Calculated properties

r²SCAN+rVV10 run on CF4 adsorbed on TiN(111), with a full layer of O in the places of the next N, coverage 1.08 per nm², intact (remark: not checked against measurements; an idealized termination) finished: adsorbate binding energy E_b (more negative = stronger binding) = -0.24 eV
ωB97X-D3(BJ) run on vapor-phase CH4 addition to WO2Cl2 producing W(CH3O)(OH)Cl2 finished: Hirshfeld partial charge on the W atom of the first reactant = 0.78 e, reacting H-C bond distance in reactant 2 = 1.10 Å, BO_Mayer(H–C) of the reacting bond in reactant 2 = 1.00
ωB97M(2) with measured sublimation enthalpies run on reaction RhH(CO)4(g) + 9/4 O2(g) → Rh(s) + 4 CO2(g) + 1/2 H2O(g) (remark: the same calculation in ωB97M-V missed its lab check) finished: ΔH(298 K) of reaction = -11.49 eV
r²SCAN+rVV10 run on amorphous SiO2 with 4.1 OH per nm², reaction O-[C3H9Si]* + Hf(NO3)4 → O-Hf(NO3)3* + [C3H9Si]NO3 at a full inhibitor layer of (dimethylamino)trimethylsilane (bound by SiMe3(NMe2) + H* → SiC3H9* + C2H7N; 2.8 per nm²), 1.45 nm² cell (remark: not checked against measurements; one patch of a glass that a learned potential made; the slab has a lower form) finished: apparent activation energy relative to the separated reactants = 1.14 eV, transition-state energy relative to the adsorbed state = 1.87 eV, energy change of reaction from isolated reactants to adsorbed products = 0.36 eV, E(separated products) − E(separated reactants) = 0.07 eV
hybrid DFT (HSE06) run on diamond cubic Si, Si_i defect, most favourable atomic arrangement for each defect charge finished: formation energy change ΔE_form of the defect in charge state 0 for a -1.5% hydrostatic change in cell volume = 115 meV, formation energy change ΔE_form of the defect in charge state 0 for a +1.5% hydrostatic change in cell volume = -114 meV, formation energy relative to the unstrained crystal at -2% biaxial strain in the (001) plane, most stable orientation, defect charge 0 = 142 meV, formation energy relative to the unstrained crystal at +2% biaxial strain in the (001) plane, most stable orientation, defect charge 0 = -262 meV, ΔE_form (-1% strain, uniaxial stress ∥ [110], q = 0, most stable orientation) = -4 meV, ΔE_form (+1% strain, uniaxial stress ∥ [110], q = 0, most stable orientation) = -118 meV
PBE0-D3(BJ)//ωB97X-D3(BJ) run on gas-phase dissociative electron attachment e⁻ + GaMe(nBu) → Ga(nBu) + CH3⁻ (remark: not checked against measurements) finished: 0 K thermochemical limit for the reaction = 1.58 eV
DFT (LDA) run on Zn-doped tetragonal (P42/nmc) ZrO2 with Zn on 3.12% of cation sites and compensating vacancies on 1.56% of O sites, zero pressure, one Zr31ZnO63 SQS (remark: the same calculation in r2SCAN+rVV10 missed its lab check) finished: mean static k value at fixed strain = 38.9, minimum principal static dielectric constant (clamped, constant strain) = 21.2, intermediate principal low-frequency dielectric constant at constant strain, ionic plus electronic = 46.6, largest principal static dielectric constant at fixed strain = 49.0
PBEsol (partly with r²SCAN force constants) + T-matrix and Boltzmann transport run on cubic C in Fd-3m, cubic, Fe_i defect, q = +1, S = 1/2, n_def = 1 × 10²⁰ cm⁻³, T = 300 K, RTA solution, no scattering by free electrons or holes (remark: the same calculation in r2SCAN missed its lab check on dopants that give free carriers; leaves out scattering by the defect's spin or reorientation; from a small supercell, whose images affect the defect strongly) finished: phonon frequency at 50% thermal conductivity accumulation = 3.7 THz, phonon mean free path at 50% cumulative thermal conductivity = 1800 nm